DFT results

O(2×1)/Mo(110) with threefold-hollow adsorption at θ_O = 0.5, Cl atom (in Cl4W; bonded to W, and to Mo of the surface) of reacted WCl5 (split into Cl4W (on Mo and O) and Cl (on Mo)), adsorption density 0.89 nm⁻² by PBEsol ΔSCF on r2SCAN+rVV10 geometries (remark: not checked against measurements; other products may be lower) → core-level Cl 2p3/2 binding-energy shift (relative to Cl bonded to H in gaseous HCl, after adding the adsorbate-free surface's work function) -3.27 eV